Simulation summary

transition-state theory with Eckart tunneling on PBE0-D3(BJ)//ωB97X-D3(BJ) gives the gas-phase ligand exchange HfI4 + In(CH3)3 → Hf(CH3)I3 + In(CH3)2I (remark: not checked against measurements; overstated, as the saddle lies below the reactants) a log10 k_HPL at 100 °C (k in cm³/molecule/s) of -13.3, a log10 k_HPL at 200 °C (k in cm³/molecule/s) of -13.7, a log10 k_HPL at 300 °C (k in cm³/molecule/s) of -14.0 and a log10 k_HPL at 400 °C (k in cm³/molecule/s) of -14.1.
DFT (r2SCAN) predicts that Ga_Si at the Si core of the vacancy-type Frank partial dislocation in SiC (P6₃mc, hexagonal) (4H polytype, b = 1/4[0001], ξ along ⟨11-20⟩, faulted (0001) plane, lowest-energy core among those searched, 12.3 Å line length per defect) (remark: this method missed its lab check in Si; the clean core has a lower form, which was corrected for) has a defect–dislocation binding energy at midgap EF, q = 0 at the core and q = -1 in the bulk, positive for attraction of 1.00 eV, a dislocation binding energy of the defect with charge 0, positive if attractive of 2.18 eV and a dislocation binding energy of the defect with charge -1, positive if attractive of 0.73 eV.